Simulation summary

compound	symmetry	case	method	remark	result
Pt(MeCp)Me3 adsorbed on Si(100)-(2×1), with one NH2 and one H on each dimer, and every NH2 on the same side of the row	-	coverage 0.85 per nm², intact	rev-vdW-DF2//r2SCAN+rVV10	not checked against measurements	energy of adsorption, negative when adsorption is favorable -0.59 eV
solid MnCl2	R-3m	etch reaction MnCl2(s) + Hacnac(g) → MnCl(acnac)(g) + HCl(g) (acnac = 4-iminopent-2-en-2-olate)	RPBE//r2SCAN+rVV10	only r2SCAN+rVV10 has a lab check's verdict	total reaction energy per atom removed 1.01 eV